DFT results

PET-OMAD-S (machine-learned potential) gives a sheet of Hf2 S2 Se3 Te3 Zr2 a mixing energy relative to isostructural Hf2Zr2S5Se3 and Hf2Zr2Te5Se3 sheets of -3.517 meV atom⁻¹.